Simulation summary

compound, symmetry, method, ρ(300 K) for 8 nm × 8 nm wire from r2SCAN [μΩ cm]
Zr3Ta8C7, #164, r²SCAN, 39.0
ScAu2, #139, r²SCAN, 23.6
Lu2Hf3, #63, r²SCAN, 100.4